Formula; System; Theory; Result
clean Si(001)-2×1; "reaction SiH4(g) → SiH3* + H* (dissociative adsorption; SiH3 goes to the Sn atom and H to the Si atom) at the two atoms of one dimer (bare Si and bare Sn), 2.36 nm² cell"; r2SCAN+rVV10; "d(Si-Sn) of the new bond, product 2.57 Å; d(H-Si) of the new bond, product 1.49 Å"
clean Ge(001)-2×1; "reaction SiH3CH3(g) → SiH2CH3* + H* (dissociative adsorption; SiH2CH3 goes to the Sn atom and H to the Ge atom) at neighbouring atoms of two dimers in one row (bare Ge and bare Sn), 2.56 nm² cell"; r2SCAN+rVV10; "d(Si-Sn) of the new bond, product 2.58 Å; d(H-Ge) of the new bond, product 1.55 Å"